Calculated properties

PBE0@PBE run on rubidium yttrium gold chloride (Rb2YAuCl6) in Fm-3m, cubic finished: calculated Eg = 4.20 eV
r2SCAN run on TaPd3 in Pm-3m, on the lattice of TaRh3 finished: DOS within ~0.2 eV of EF = 1.478 states/eV per atom, average vF = 2.302 10⁵ m/s